DFT results

DFT-r2SCAN predicts that TiNH (No. 216) has a calculated direct gap Eg,dir of 0.810 eV. In experiments on SiO2 (quartz, P3121), the band gap is 9.0 eV (approximate). DFT (LDA) predicts that silicon dioxide (No. 122) has a calculated Eg of 5.78 eV.